Computed values

Compound & Space group & System & Method & Remark & Result \\
\hline
AlB2N3 & C2/m & at 1 GPa & revTPSS & doubtful & harmonic mean of the directional hole effective masses 1.010 m_0 \\
Ti2PtS6 & C2/m & at 6 GPa & HSE06+D3(BJ) & - & calculated band-gap energy 0.33 eV \\